Computed values

Task: estimate the MACE-MPA-0 (machine-learned potential) result for BaPdSe₃ [P6₃/mmc] (remark: without LO-TO splitting).
Answer: highest zone-center phonon 206 cm-1

Task: estimate the r2SCAN meta-GGA result for V₄CrSi₃ [I4/mcm].
Answer: density of states within about 0.4 eV of the Fermi level 0.746 states/eV per atom

Task: estimate the PET-MAD-S 1.6 (machine-learned potential) result for Mg₂GeO₄ [I-42d] (-3% equibiaxial strain in (001)).
Answer: energy relative to the unstrained cell 7.914 meV/atom and mean in-plane stress, positive in tension -3.245 GPa

Task: estimate the HSE06 hybrid DFT result for GaAsO₄ [P2₁/c].
Answer: theoretical smallest direct gap 3.073 eV

Task: estimate the PET-OMAD-S (machine-learned potential) result for CdAl₂Te₄ [P-42m].
Answer: formation energy -0.4 eV/atom

Q: What does GGA-PBEsol give for BaZrSn₂O₆ [P4mm]?
A: The formation energy is -2.4 eV/atom.

Task: estimate the rev-vdW-DF2 result for LiGeBiTe₃ [P3m1].
Answer: shear modulus (Hill average) 19.84 GPa, Young's modulus (Hill average) 49.75 GPa, elastic constant C11 68.04 GPa, elastic constant C12 19.26 GPa and elastic constant C13 20.64 GPa

Task: estimate the rev-vdW-DF2 result for Mn₂CoS₂O₄ [Cm] (-1.6% [010] uniaxial strain).
Answer: theoretical band gap 0.0 eV

Q: What does r2SCAN meta-GGA give for ordered Sn₀.₂Si₀.₈ [I-4m2]?
A: The volume is 23 Å³/atom.

Task: estimate the EAM (force field) result for purple plague (AuAl₂) (+4.5% [001]/[110] shear strain).
Answer: energy relative to the unstrained cell -4.471 meV/atom and shear stress -1.568 GPa

Q: What does GGA-PBEsol give for Ce₃Pt₄Ge₂Si₂ [Immm] (under 1.5 GPa)?
A: The density of states within about 0.4 eV of the Fermi level is 2.467 states/eV per atom, the spin polarisation near the Fermi level is 11.71 % and the largest spin moment on one atom is 0.316 μB.

Q: What does r2SCAN meta-GGA give for MgCuAs [I41md]?
A: The density is 5.084 g/cm³, the mean distance to the nearest neighbour is 2.512 Å, the lattice constant a is 3.867 Å, the lattice constant c is 14.22 Å and the mean distance from the Mg site to its 12 nearest neighbours is 3.007 Å.

Q: What does r2SCAN meta-GGA give for Ta₂V₂HfCr₇Mo₄ [I-42m]?
A: The density of states within about 0.4 eV of the Fermi level is 0.758 states/eV per atom.

Task: estimate the GGA-PBEsol result for thiogallate-type CdAl₂Se₄ (+1.6% equibiaxial strain in (001)) (remark: doubtful).
Answer: hole mass (harmonic mean over directions) 1.008 m_e

Task: estimate the MACE-MPA-0 (machine-learned potential) result for Cu3AuS2 [R32].
Answer: volume 21 Å³/atom

Q: What does r2SCAN meta-GGA give for Ga4Al2AsSb5 [C2] (+1% biaxial strain in the (001) plane, other dimensions held)?
A: The hole mass (harmonic mean over directions) is 0.101 m_e, the energy relative to the unstrained cell is 2.239 meV/atom and the mean in-plane stress, positive in tension is 1.317 GPa.

Task: estimate the r2SCAN0 result for AgCu₂AsSO₃ [Cm].
Answer: theoretical smallest direct gap 2.323 eV

Task: estimate the GGA-PBEsol result for Hf₃Zr₃CoBi₂ [P-62m] (-0.5% equibiaxial strain in (0001)).
Answer: volume 21 Å³/atom

Task: estimate the PET-OMat-S (machine-learned potential) result for GaAl4N2Sb3 [R3m].
Answer: lowest optical phonon at the zone centre (negative if imaginary) 36.88 cm⁻¹

Q: What does HSE06@PBE give for Cd₂As₃I [C2/c] (-1% equibiaxial strain in (010))?
A: The theoretical smallest direct gap is 1.718 eV.

Q: What does r2SCAN+D3(BJ) give for C₂H₆N₄Se₂ [P2₁/c]?
A: The hole mass (harmonic mean over directions) is 1.419 m_e.

Task: estimate the HSE06+D3(BJ) result for C₄H₆N₆S₃ [C2/c] (remark: doubtful).
Answer: electron effective mass 4.76 m_e

Task: estimate the HSE06 hybrid DFT result for Ni2SiO4 [Fd-3m] (+1% biaxial strain in the (001) plane).
Answer: magnetic moment 0.6 μB/atom

Q: What does r2SCAN meta-GGA give for Pb₃ZrSn₂O₉ [Cm]?
A: The density is 8.564 g/cm³, the mean distance to the nearest neighbour is 2.116 Å, the lattice constant a is 10.19 Å, the lattice constant b is 5.825 Å, the lattice constant c is 7.146 Å and the β of the conventional cell is 90.45 °.

Q: What does r2SCAN+rVV10 give for Ti₂Co₂Ag [P4/mbm]?
A: The volume is 14 Å³/atom.

Task: estimate the r2SCAN+D3(BJ) result for 2H-TaS₂ (+2.4% [1-100] uniaxial strain).
Answer: lattice constant a 3.373 Å, lattice constant c 12.07 Å, density 6.952 g/cm³, mean distance to the nearest neighbour 2.465 Å, shortest distance from S to its first shell of neighbours 2.465 Å and longest distance from S to its first shell of neighbours 2.489 Å
Experimentally, unstrained TaS2 (2H, P63/mmc) has a = 3.315 Å. Experimentally, unstrained TaS2 (hexagonal, P63/mmc) has a density of 6.86 g/cm³.

Q: What does GGA-PBEsol give for Mg₄HfSiO₈ [P3m1]?
A: The median energy of the optical transitions is 10.04 eV.

Q: What does WC give for CrCoF₆ [R-3]?
A: The density of states within about 0.2 eV of the Fermi level is 0.691 states/eV per atom, the spin polarisation near the Fermi level is -100 % and the largest spin moment on one atom is 2.881 μB.

Task: estimate the GGA-PBEsol result for Fe₂AgGa₃ [P4/mmm] (FM state).
Answer: magnetic moment 0.1 μB/atom

Task: estimate the PBEsol+DMFT result for MnFePtNi5 [Amm2] (+3% uniaxial strain along [100]).
Answer: largest lasting moment of a d shell in the paramagnet 3.549 μB and largest instantaneous moment of a d shell 3.709 μB

Task: estimate the HSE06 hybrid DFT result for TaW₂Ti₄V₂ [C2/m].
Answer: theoretical band gap 0.0 eV

Q: What does DFT-LDA give for ordered Sr₂.₅Ca₀.₅Cd₂ [P4/mmm] (+2% biaxial strain parallel to (001), zero out-of-plane strain)?
A: The density of states within about 0.2 eV of the Fermi level is 0.788 states/eV per atom.